Simulation summary

Within HSE06 on r2SCAN+rVV10 geometries, ZB Al0.75Sc0.25N:Si,C (8.33% of cations replaced by Si, 8.33% of anions by C) (fully relaxed Al32Sc12Si4C4N44 supercell, one special quasi-random structure) (remark: not checked against measurements) is found to have an E_VBM − E_VBM(wurtzite), aligned at the anions of -0.04 eV and an E_CBM − E_CBM(wurtzite), aligned at the anions of -0.65 eV.
Within HISS, Fe on Ga's site with added H near the interface of amorphous HfO2 on amorphous InGaZnO4 (2.9 Å into the amorphous InGaZnO4 from interface 1) (remark: one site in one model; the glass itself may hold the carrier; not checked against measurements) is found to have an ε(+2/+1) − E_VBM, a-InGaZnO4 of 0.84 eV and an ε(+1/0) − E_VBM, a-InGaZnO4 of 3.18 eV.